First-principles data

ωB97X-D3(BJ) predicts that the gas-phase reaction Hf(CH3O)(MeCp)2(CH3) + HOSiH2OSiH2OH → Hf(OSiH2OSiH2OH)(CH3O)(MeCp)(CH3) + MeCpH (path: direct proton transfer from the second OH; second reactant: a molecular model of a pair of neighbouring silanols; surface modeled: silica; MeCpH: 1-methylcyclopentadiene) has a transition-state entropy at 298 K and 1 bar (relative to the separated reactants, singlet path, step 1 of 2) of -213.9 J/(mol K) and a zero-point contribution to the transition-state enthalpy (relative to the separated reactants, singlet path, step 1 of 2) of -9.9 kJ/mol.
ωB97X-D3(BJ) predicts that the gas-phase addition of BCl₃ to VOCl₃ to form V(BCl₂O)Cl₄ has a transition-state entropy at 298 K and 1 bar (relative to the separated reactants, singlet path, step 1 of 2) of -182.1 J/(mol K) and a zero-point contribution to the transition-state enthalpy (relative to the separated reactants, singlet path, step 1 of 2) of 3.7 kJ/mol.
ωB97X-D3(BJ) gives the gas-phase ligand exchange WOF4 + BCl3 → WOClF3 + BCl2F a transition-state entropy at 298 K and 1 bar (relative to the separated reactants, singlet path, step 2 of 2) of -162.2 J/(mol K) and a zero-point contribution to the transition-state enthalpy (relative to the separated reactants, singlet path, step 2 of 2) of 2.5 kJ/mol.
ωB97X-D3(BJ) gives the gas-phase insertion SiH2I2 + GeH2 → GeH3SiHI2 a transition-state entropy at 298 K and 1 bar (relative to the separated reactants, singlet path) of -149.1 J/(mol K) and a zero-point contribution to the transition-state enthalpy (relative to the separated reactants, singlet path) of 7.8 kJ/mol.
ωB97X-D3(BJ) predicts that the gas-phase ligand exchange Pt(CH₃)₂(cod) + SiH(CH₃)₃ → PtH(CH₃)(cod) + Si(CH₃)₄ (cod: 1,5-cyclooctadiene) has a transition-state entropy at 298 K and 1 bar (relative to the separated reactants, singlet path, step 1 of 2) of -194.2 J/(mol K) and a zero-point contribution to the transition-state enthalpy (relative to the separated reactants, singlet path, step 1 of 2) of 8.2 kJ/mol.
ωB97X-D3(BJ) gives NbI₅ + TiCl₄ → NbClI₄ + TiCl₃I (gas-phase ligand exchange) a transition-state entropy at 298 K and 1 bar (relative to the separated reactants, singlet path, step 2 of 2) of -187.6 J/(mol K) and a zero-point contribution to the transition-state enthalpy (relative to the separated reactants, singlet path, step 2 of 2) of 2.2 kJ/mol.
ωB97X-D3(BJ) predicts that the gas-phase silylation Pt(CH3)2(cod) + SiHCl3 → Pt(SiCl3)(CH3)(cod) + CH4 (cod: 1,5-cyclooctadiene) has a transition-state entropy at 298 K and 1 bar (relative to the separated reactants, singlet path, step 2 of 2) of -189.2 J/(mol K) and a zero-point contribution to the transition-state enthalpy (relative to the separated reactants, singlet path, step 2 of 2) of 5.4 kJ/mol.
ωB97X-D3(BJ) predicts that the gas-phase protolysis Pt(MeCp)(CH3)3 + HBr → Pt(MeCp)(CH3)2Br + CH4 has a transition-state entropy at 298 K and 1 bar (relative to the separated reactants, singlet path, step 2 of 2) of -152.3 J/(mol K) and a zero-point contribution to the transition-state enthalpy (relative to the separated reactants, singlet path, step 2 of 2) of 14.0 kJ/mol.